formula	symmetry	case	functional	remark	quadrupole coupling eQVzz/h of ⁷³Ge [MHz]	net spin on the atom (in its Voronoi cell) [electrons]
rutile GeO₂	P4₂/mnm	Ge monovacancy (VGe), charge -1, spin 1/2, about Cs symmetry, nucleus: Ge with 6 O at 1.77 to 1.96 Å, 3.48 Å from the atom with the most spin, mean of 2 alike	PBEsol on HSE06 geometries	the state is in doubt	42.4	0.002